Compound; Symmetry; Case; Theory; Remark; Result
monoclinic AlGa7P8; Cm, no. 8; neutral phosphorus monovacancy (site 1 of 8), pure-element reservoirs, 32-atom supercell; r2SCAN+D3(BJ); -; formation enthalpy 3.0 eV
BiYO3; Pna21; -; DFT-PBEsol; -; average electron effective mass 1.44 mₑ
RhSbSe4; -; two-dimensional crystal; HISS; -; "theoretical widest DOS gap near the Fermi level EF 1.327 eV; theoretical occupied-unoccupied gap 1.327 eV"
Al2CO; I-42d; neutral H interstitial, 32-atom cell; SCAN; doubtful; "total spin magnetic moment of the cell 0.273 μ_B; maximum site-projected spin moment 0.005 μ_B"
Zr3Pd2Zn; P4mm; -; DFT-HSE06; -; N(E) within ~0.4 eV of EF 0.622 states/eV per atom
tetragonal Zn3AgAu4Sr2; P-4m2, no. 115; neutral zinc monovacancy (4-fold site), 30-atom host supercell; DFT-r2SCAN; -; N(E) within ~0.4 eV of EF 0.359 states/eV per atom
HInO2; P213; neutral H vacancy, 64-atom cell, from the pure elements; TM; doubtful: it includes the strain energy of another functional's geometry; formation enthalpy 2.3 eV
hexagonal Hf4C2AsSe; P-6m2, no. 187; (11-20) surface plane, film thickness 6.8 Å; v2-sregTM; -; work function φ 3.9 eV
rhombohedral Ir3Ta2Mg2; R-3m, no. 166; platinum-on-iridium substitution (11-fold site), 1/12 substitution; rev-vdW-DF2; doubtful: it includes the strain energy of another functional's geometry; energy of substitution -0.2 eV
SrMn2F6; P-31m; (10-11) surface, 7.0 Å film; r2SCAN+rVV10; doubtful: it includes the strain energy of another functional's geometry; surface energy σ 0.6 J m-2
orthorhombic BiNi2Y5; Fmmm, no. 69; neutral bismuth monovacancy, pure-element reservoirs, 32-atom supercell; vdW-DF2; doubtful: it includes the strain energy of another functional's geometry; formation enthalpy 2.3 eV
monoclinic Sn3Hg4Sr6Ge; C2, no. 5; -; PET-MAD-S 1.6 (machine-learned potential); -; "Hill shear modulus 20.83 GPa; E_VRH 52.26 GPa; maximum phonon frequency at Γ (simulation cell) 154.1 cm^-1; enthalpy of mixing ΔH_mix from the Immm end members Sr3Hg2Sn2 and Sr3Hg2Ge2 4.961 meV/atom; ν (Hill average) 0.255; longitudinal acoustic velocity (polycrystalline average) 3.113 km s⁻¹"
orthorhombic Cd4SSe3; Amm2, no. 38; -; SCAN+rVV10; -; ΔHf -0.7 eV/atom
monoclinic HgMgO2; C2/c, no. 15; -; DFT-HSE06; -; theoretical energy band gap 3.4 eV
tetragonal AlCuAgTi; P4mm, no. 99; (110) surface plane, film thickness 8.0 Å; TM; -; work function φ 4.1 eV
CsH2I; Pmmn; -; PET-OMat-S (machine-learned potential); without LO-TO splitting; top zone-centre optical mode 4219 cm^-1